Calculated properties

In experiments on Fe2O3 (R-3c), the density is 5.12 g/cm³ (given as specific gravity).
Task: estimate the r2SCAN+U result for Fe2O3 (iron sesquioxide) (Cmc21).
Answer: calculated density 3.33 g/cm3 and formation energy with respect to competing phases 144 meV per atom

Q: What does r2SCAN+rVV10 give for BaRa4S5 (P63/mmc)?
A: The calculated density is 5.70 g/cm3, the formation energy with respect to competing phases is 21 meV per atom and the cohesive energy (E_coh) is 4.73 eV atom⁻¹.

In the lab, In2Te3 (F-43m) shows a cohesive energy of 2.72 eV per atom (heats of formation). In the lab, In2Te3 (β, sphalerite, F-43m) shows a density of 5.73 g/cm³.
Q: What does r2SCAN meta-GGA give for In2Te3 (diindium tritelluride) (Imm2)?
A: The calculated density is 5.45 g/cm3 and the cohesive energy (E_coh) is 2.77 eV atom⁻¹.

Q: What does r2SCAN+rVV10 give for CuAgCl4 (P-1)?
A: The calculated density is 3.81 g/cm3, the formation energy with respect to competing phases is 4 meV per atom and the cohesive energy (E_coh) is 2.78 eV atom⁻¹.

Task: estimate the r2SCAN+U result for CoFe5O8 (F-43m).
Answer: calculated density 5.09 g/cm3 and formation energy with respect to competing phases 19 meV per atom

Q: What does r2SCAN meta-GGA give for NbB3 (C2/m)?
A: The calculated density is 6.02 g/cm3, the cohesive energy (E_coh) is 6.77 eV atom⁻¹ and the Fermi-level density of states is 0.23 per eV per atom.

Task: estimate the DFT (PBE) result for BePtTa4 (P4/nbm).
Answer: calculated density 15.68 g/cm3, formation energy with respect to competing phases 29 meV per atom, cohesive energy (E_coh) 7.28 eV atom⁻¹ and Fermi-level density of states 0.65 per eV per atom

Task: estimate the r2SCAN+U+rVV10 result for Mo2O3 (molybdenum sesquioxide) (R-3c).
Answer: calculated density 6.68 g/cm3

Q: What does r2SCAN meta-GGA give for EuSrCl2F2 (P4/nmm)?
A: The calculated density is 4.92 g/cm3, the formation energy with respect to competing phases is 0 meV per atom and the cohesive energy (E_coh) is 4.94 eV atom⁻¹.

Q: What does r2SCAN meta-GGA give for Ni2CeSb2 (P4/nmm)?
A: The calculated density is 8.37 g/cm3, the formation energy with respect to competing phases is 0 meV per atom, the cohesive energy (E_coh) is 4.37 eV atom⁻¹ and the Fermi-level density of states is 0.49 per eV per atom.

Task: estimate the r2SCAN+rVV10 result for K5As2O4(N3)3 (P1).
Answer: calculated density 2.57 g/cm3, formation energy with respect to competing phases 139 meV per atom and cohesive energy (E_coh) 4.02 eV atom⁻¹

Task: estimate the DFT (PBE) result for MgLa2As2I2 (R-3m).
Answer: calculated density 4.79 g/cm3, formation energy with respect to competing phases 67 meV per atom and cohesive energy (E_coh) 3.93 eV atom⁻¹

Q: What does rev-vdW-DF2 give for ZrTiCl2 (P3m1)?
A: The calculated density is 4.29 g/cm3, the formation energy with respect to competing phases is 116 meV per atom and the Fermi-level density of states is 0.79 per eV per atom.

Q: What does r2SCAN meta-GGA give for Ir2LaGe2 (C2/m) (spin-paired calculation)?
A: The calculated density is 10.75 g/cm3, the cohesive energy (E_coh) is 5.80 eV atom⁻¹ and the Fermi-level density of states is 0.589 per eV per atom.

Q: What does r2SCAN meta-GGA give for HfMnRh2 (Fm-3m) (no spin)?
A: The calculated density is 12.26 g/cm3, the cohesive energy (E_coh) is 5.15 eV atom⁻¹ and the Fermi-level density of states is 2.987 per eV per atom.

Task: estimate the r2SCAN meta-GGA result for Be4CoN (C2/m).
Answer: calculated density 3.86 g/cm3, formation energy with respect to competing phases 249 meV per atom, cohesive energy (E_coh) 4.51 eV atom⁻¹ and Fermi-level density of states 0.08 per eV per atom

Q: What does DFT (PBE) give for MgMoO4 (F-43m)?
A: The calculated density is 1.92 g/cm3, the formation energy with respect to competing phases is -23 meV per atom and the cohesive energy (E_coh) is 5.71 eV atom⁻¹.

Q: What does r2SCAN meta-GGA give for B2 AuMg?
A: The calculated density is 10.50 g/cm3, the formation energy with respect to competing phases is -52 meV per atom, the cohesive energy (E_coh) is 3.18 eV atom⁻¹ and the Fermi-level density of states is 0.27 per eV per atom.

Task: estimate the r2SCAN+D4 result for HgSiH4 (P21/m).
Answer: calculated density 4.22 g/cm3 and formation energy with respect to competing phases 133 meV per atom

Task: estimate the r2SCAN+U result for Sr2FeWO6 (P21).
Answer: calculated density 6.53 g/cm3

Q: What does r2SCAN meta-GGA give for BePtZr (Pnma)?
A: The calculated density is 10.82 g/cm3, the formation energy with respect to competing phases is -13 meV per atom, the cohesive energy (E_coh) is 5.97 eV atom⁻¹ and the Fermi-level density of states is 0.52 per eV per atom.

Q: What does r2SCAN+rVV10 give for Be2Tl3NaF8 (P-3m1)?
A: The calculated density is 6.49 g/cm3, the formation energy with respect to competing phases is -4 meV per atom and the cohesive energy (E_coh) is 4.46 eV atom⁻¹.

Q: What does r2SCAN meta-GGA give for Th2FeN4 (I4/mmm)?
A: The calculated density is 9.64 g/cm3, the formation energy with respect to competing phases is 147 meV per atom, the cohesive energy (E_coh) is 6.24 eV atom⁻¹ and the Fermi-level density of states is 0.45 per eV per atom.

Task: estimate the r2SCAN meta-GGA result for FeRh3 (I4/mmm).
Answer: calculated density 11.21 g/cm3, formation energy with respect to competing phases 22 meV per atom and Fermi-level density of states 0.85 per eV per atom